Simulation summary

Compound, Symmetry, Theory, Result
InGaAlP3, Imm2, GFN1-xTB (tight binding), modulus of rigidity (Hill average) 33.37 GPa; E_VRH 86.69 GPa; Poisson's ratio νH in the Hill approximation 0.299; empirical Vickers hardness estimate 5.039 GPa; longitudinal sound velocity vl (polycrystalline) 5.653 km/s; transverse sound velocity vt of the polycrystalline aggregate 3.028 km/s
Na2SO, P31m, MACE-MPA-0 (machine-learned potential), modulus of rigidity (Hill average) 15.24 GPa; E_VRH 40.55 GPa; elastic constant C11 58.80 GPa; elastic constant C12 26.64 GPa; elastic constant C13 25.80 GPa; elastic constant C33 90.43 GPa
Cu2GeHfO4, P-3m1, MACE-MPA-0 (machine-learned potential), modulus of rigidity (Hill average) 31.65 GPa; E_VRH 87.83 GPa; elastic constant C11 174.1 GPa; elastic constant C12 72.70 GPa; elastic constant C13 111.5 GPa; elastic constant C33 298.9 GPa
BiSbSTe2, R3m, PBE+D3(BJ), modulus of rigidity (Hill average) 23.95 GPa; E_VRH 59.51 GPa; elastic constant C11 85.68 GPa; elastic constant C12 21.81 GPa; elastic constant C13 25.32 GPa
HfVNi6, P-6m2, MACE-MPA-0 (machine-learned potential), modulus of rigidity (Hill average) 81.26 GPa; E_VRH 213.5 GPa; elastic constant C11 309.4 GPa; elastic constant C12 140.1 GPa; elastic constant C13 122.9 GPa; elastic constant C33 326.4 GPa
ordered MgIn0.5Al1.5O4, Cm, SevenNet-0 (machine-learned potential), modulus of rigidity (Hill average) 63.97 GPa; E_VRH 169.6 GPa; Poisson's ratio νH in the Hill approximation 0.326; longitudinal sound velocity vl (polycrystalline) 7.764 km/s; transverse sound velocity vt of the polycrystalline aggregate 3.946 km/s; elastic Debye temperature θD 596.6 K
ordered In0.5Ga0.5N, P-4m2, DFT-LDA, modulus of rigidity (Hill average) 77.10 GPa; E_VRH 201.0 GPa; elastic constant C11 299.7 GPa; elastic constant C12 66.84 GPa; elastic constant C13 141.1 GPa
In2SSe2, P-3m1, PET-OMat-S+D3(BJ) (machine-learned potential), modulus of rigidity (Hill average) 18.45 GPa; E_VRH 47.96 GPa; elastic constant C11 95.43 GPa; elastic constant C12 35.67 GPa; elastic constant C13 18.78 GPa; elastic constant C33 48.28 GPa